When Sb substituting for Ge (4-fold site) in Ge3C (C2/m) (16.7% Sb) is calculated with r2SCAN, the density of states within about 0.4 eV of the Fermi level is 0.144 states/eV per atom.

We ran r2SCAN on the Pt_Co defect (site 2 of 2) in NbMoCo6 (#187) (1 in every 18 substituted) and found that its density of states within about 0.4 eV of the Fermi level is 0.670 states/eV per atom, its spin polarisation near the Fermi level is -15.29 %, its net spin moment of the cell is 9.972 μB and its largest spin moment on one atom is 0.949 μB.